Simulation summary

## Sn2Ga2Ni3 (C2/m, no. 12), (001)-oriented surface, 14.7 Å film
DFT-PBE results
average nearest-neighbor distance: 2.464 angstrom
height difference between the highest and lowest nuclei in the film: 12.54 angstrom
smallest interatomic separation: 2.405 angstrom

## In2Ga2Sr (Imm2, no. 44), (010)-oriented surface, 7.3 Å film
DFT-PBE results
average nearest-neighbor distance: 2.905 angstrom
height difference between the highest and lowest nuclei in the film: 5.499 angstrom
smallest interatomic separation: 2.690 angstrom

## InAu3 (Pmmn, no. 59), (100)-oriented surface, 7.1 Å film
DFT-PBEsol results
average nearest-neighbor distance: 2.910 angstrom
height difference between the highest and lowest nuclei in the film: 5.057 angstrom
smallest interatomic separation: 2.874 angstrom

## scheelite-type MoCaO4 (I41/a, no. 88), (001)-oriented surface, 5.8 Å film
DFT-PBE results
average nearest-neighbor distance: 1.873 angstrom
height difference between the highest and lowest nuclei in the film: 4.764 angstrom
smallest interatomic separation: 1.756 angstrom

## VTiO4 (Cmmm, no. 65), (100)-oriented surface, 13.0 Å film
DFT-PBE results
average nearest-neighbor distance: 1.842 angstrom
height difference between the highest and lowest nuclei in the film: 12.79 angstrom
smallest interatomic separation: 1.746 angstrom

## InGaNAs (P3m1), (11-20) surface, 3.5 Å film
DFT (LDA) results
average nearest-neighbor distance: 2.052 angstrom
height difference between the highest and lowest nuclei in the film: 2.985 angstrom
smallest interatomic separation: 1.837 angstrom

## ZnCd2MgTe4 (Cm, no. 8), (010)-oriented surface, 4.6 Å film
DFT-PBE results
average nearest-neighbor distance: 2.693 angstrom
height difference between the highest and lowest nuclei in the film: 3.068 angstrom
smallest interatomic separation: 2.592 angstrom

## Bi2OS2 (P4/nmm, no. 129), two-dimensional crystal, 1 layer
PBE+D3(BJ) results
average nearest-neighbor distance: 2.501 angstrom
distance between the outermost atomic planes: 11.02 angstrom
unit cell dimension a: 3.937 angstrom